Simulation summary

According to PBEsol, HfSi5N8 (Pm) has a hole mass (harmonic mean over directions) of 1.187 m_e.

At the PBE level, MgGaAlO4 (Imma) (-2% biaxial strain in the (001) plane) shows a volume of 10.1 Å³/atom.

At the HSE06@PBE level, Ge₂CO₆ (No. 21) (at the lattice parameters of Si₂CO₆) shows a calculated smallest direct gap of 5.750 eV.

According to SevenNet-l3i5 (machine-learned potential), Si5C3Ge2 (P3m1) has a shear modulus (Hill average) of 24.21 GPa, a Young's modulus (Hill average) of 67.03 GPa, an elastic constant C11 of 176.1 GPa, an elastic constant C12 of 72.12 GPa, an elastic constant C13 of 58.65 GPa and an elastic constant C33 of 144.2 GPa.

According to r²SCAN, NbSi₃C₄ (No. 156) has an energy of formation of -0.11 eV/atom.

At the mBJ level, ScInGa₂O₆ (No. 164) ((101̄0) in-plane biaxial strain of -2%) shows a calculated smallest direct gap of 4.535 eV.

At the HSE06@PBE level, trihafnium tetranitride (Hf₃N₄) (No. 220) shows a calculated smallest direct gap of 3.065 eV. In the lab, Hf3N4 (cubic Th3P4 type, I-43d) shows a band gap of 1.8 eV (nearly direct; spectroscopy combined with theory, soft X-ray spectroscopy).

According to PBEsol, CdIn₂SnSb₄ (No. 8) has a volume of 34.5 Å³/atom.

At the LDA level, CsPbClBr₂ (No. 123) shows a volume of 37.3 Å³/atom.

At the Stillinger-Weber (force field) level, Zn2SSe (P-4m2) (at 3 GPa) shows a volume of 20.8 Å³/atom.

At the SCAN level, RhMnS₄ (No. 14) (remark: doubtful: it includes the strain energy of another functional's geometry) shows an energy of formation of -0.61 eV/atom.

According to HSE06@PBE, LaZnPO (P4/nmm) (-1% biaxial strain in the (100) plane) has a calculated band gap of 1.37 eV. Experimentally, unstrained LaZnPO (P4/nmm) has a band gap of 1.5 eV (approximate).

According to MACE-MPA-0 (machine-learned potential), ordered CGe₀.₅Si₂.₅ (No. 8) has a volume of 15.3 Å³/atom.

At the LDA level, Mn3Fe3Co2 (P-4m2) shows a net moment of 1.77 μB/atom.

According to PBEsol, RuCoNiSi₆ (No. 156) (remark: doubtful: it includes the strain energy of another functional's geometry) has an energy of formation of -0.45 eV/atom.

According to PBE0+D4, Ga3AlAs4 (P-4m2) (-1% biaxial strain in the (001) plane) has a calculated smallest direct gap of 2.277 eV. Experiment gives Ga0.75Al0.25As (alloy, F-43m) a band gap of 1.81 eV (film, 300 K, direct, reflectivity).

According to PET-MAD-S 1.6+D3(BJ) (machine-learned potential), ordered In₀.₅Ga₀.₅Se (No. 156) (-3% [112̄0] uniaxial strain) has an energy relative to the unstrained cell of 6.109 meV/atom and a uniaxial stress, positive in tension of -2.463 GPa.

According to SevenNet-0 (machine-learned potential), HfTaCSi (No. 160) has a volume of 14.8 Å³/atom.

According to PBEsol, MgZnGe2O6 (R3) (on the lattice of MgZnSn2O6) has an elastic constant C33 of 8.33 GPa and an elastic constant C44 of 27.14 GPa.

At the PBE level, MgZn₂O₃ (No. 44) (+2% [010] uniaxial strain) shows a lattice constant a of 3.289 Å, a lattice constant b of 9.995 Å, a lattice constant c of 4.517 Å, a density of 4.542 g/cm³, a mean distance to the nearest neighbour of 1.995 Å and a shortest distance from Mg to its first shell of neighbours of 1.982 Å.

According to PET-OMAD-S (machine-learned potential), HfTi3O8 (Pm) (+1% biaxial strain in the (001) plane) has a volume of 17.5 Å³/atom.

At the PET-OMat-S (machine-learned potential) level, ordered In₀.₈₇₅Al₀.₁₂₅P (No. 111) shows an elastic constant C44 of 43.57 GPa, a Poisson's ratio (Hill average) of 0.272, a Vickers hardness (empirical estimate) of 4.968 GPa, a longitudinal speed of sound in a polycrystal of 4.907 km/s, a transverse speed of sound in a polycrystal of 2.745 km/s and an elastic Debye temperature of 308.5 K.

According to PET-OMat-S (machine-learned potential), Sn4GeSi7 (Cm) (remark: without LO-TO splitting) has a top optical phonon of 429 cm-1.

According to Stillinger-Weber (force field), ordered HgS₀.₅Te₀.₅ (No. 160) (at the lattice parameters of Cd₂STe) has a lowest optical phonon at the zone centre (negative if imaginary) of 45.12 cm⁻¹.

According to r²SCAN, a sheet of SnGeS₂Se₂ has an electron affinity of 5.61 eV.

At the PBEsol level, Li₄Mg (No. 12) ((001) in-plane biaxial strain of +3%) shows a volume of 21.1 Å³/atom.

According to PBE, Sn₃As₄ (No. 176) has a volume of 33.7 Å³/atom.

According to PBEsol, KMnAs (No. 129) has a volume of 23.3 Å³/atom.

According to PBEsol, TiSi₂O₆ (No. 5) ((001) in-plane biaxial strain of +0.8%) has a calculated band gap of 4.24 eV.

At the mBJ level, Pb2P2S7 (C2) (-0.5% uniaxial strain along [001]) shows a hole mass (harmonic mean over directions) of 1.257 m_e.

At the GW (G₀W₀@PBEsol) level, InGaZnO4 (R3m) shows a calculated band gap of 2.90 eV. As measured, InGaZnO4 (R-3m) has a band gap of 3.5 eV (single crystal).

According to PBEsol, B₄As₃Sb (No. 8) (remark: doubtful) has a static permittivity of 10.6.